{"compound": "GdNi2Pd2In", "space_group": "Imm2", "method": "r²SCAN", "remark": "doubtful: the cell and its end members may not have kept one structure", "energy relative to the composition-weighted average of GdNi4In and GdPd4In in their F-43m forms [meV/atom]": 3.567}